First-principles data

theta-Al₂O₃, Al vacancy, charge 0, spin 3/2, on the Al site with 4 O at a mean 1.77 Å, about C2 symmetry, nucleus: Al with 6 O at 1.82 to 1.95 Å, part of the defect, 3.58 Å from the atom with the most spin | PBEsol on HSE06 geometries (remark: the ground state is unsure) | quadrupole coupling eQVzz/h of ²⁷Al: 6.15 MHz | net spin on the atom (in its Voronoi cell): -0.006 electrons